H/Si(111) surface, H-covered everywhere but the reaction site, reaction CH3* + H* → CH4(g) (recombinative desorption) at two neighbouring top atoms (Ge-CH3 and Ge-H), 1.15 nm² supercell; r2SCAN+rVV10 (remark: a state with two lone dangling bonds may have a lower, spin-polarized form); change in the reaction energy on including ZPE, with the products fully separated: 0.01 eV
otherwise H-saturated Si(001)(2×1) containing rebonded SB steps, reaction GeH2(g) → GeH2* (addition to dangling bonds; the Ge atom bridges the two sites) at two neighbouring rebonded atoms at a step's foot (bare Si and bare Si), 4.73 nm² supercell; r2SCAN+rVV10; zero-point vibrational contribution to the energy of reaction, with the separated reactants as the zero of energy and the product as the final state: 0.14 eV